amorphous InGaZnO4 (cooled at 270 K/ps), In atom (bonded to 6 O; 3.85 Å from the defect) at an O vacancy holding one H (charge +1; as H on metal; the missing O was bonded to 1 In and 3 Zn; nearest metals Zn at 1.9 Å, Zn at 2.3 Å, In at 2.6 Å, Zn at 2.9 Å and Ga at 3.2 Å)
functional: HSE06 on r2SCAN geometries
remark: such values missed their lab check, which had only other elements; a learned potential made the glass; includes a lasting rearrangement of the glass
¹¹⁵In quadrupolar coupling constant C_Q: 267 MHz